{"formula": "Ni4RhW", "sg": "No. 216", "xc": "r2SCAN", "resistivity ρ at 300 K [μΩ-cm]": 31.7}
{"formula": "Sc3Te", "sg": "Cmcm", "case": "on the lattice of Sc3Se", "xc": "r2SCAN", "average nearest-neighbor distance [Å]": 2.856, "mean distance between the tellurium site and the 8 closest atoms [Å]": 2.863}